GdTaO4 [P2/c], Ti substituting for Gd, 1 in 4 / DFT-HSE06 / theoretical HOMO-LUMO gap 2.859 eV / net spin magnetization integrated over the cell 22 Bohr magnetons / max. atomic spin moment ms 6.843 Bohr magnetons
Na3AuIn2 [Fd-3m], neutral Au_Na defect, 24-atom cell, from the pure elements / DFT (LDA) (remark: doubtful: it includes the strain energy of another functional's geometry) / defect formation enthalpy ΔHf 0.7 eV
PtPd6Cu [P4/mmm] / v2-sregTM / near-Fermi-level density of states (DOS, window half-width ≈ 0.4 eV) 1.456 states/eV per atom
BaZnO2 [Pna21], (100) surface, 15.8 Å film / DFT-PBEsol / electron affinity (EA) 0.9 eV